First-principles data

- the gas-phase reaction IrCp(CO)(PH3) → IrCp(CO) + PH3: PBE0-D3(BJ) Ir-P bond length to the leaving ligand in the reactant 2.200 angstrom, summed Wiberg-Mayer bond order to the departing ligand 0.77, relaxed force constant of the bond that breaks 281 N/m, atoms-in-molecules (AIM) charge on the leaving ligand in the reactant 0.26 e, De (frozen fragment geometries) 276 kJ/mol